DFT results

Q: What does PBE+D3(BJ) give for In₅GaAl₄P₁₀ (No. 6) (remark: doubtful: it includes the strain energy of another functional's geometry)?
A: The energy of mixing from Ga3Al2P5 and In3Al2P5 in the Cm structure is 3.901 meV/atom.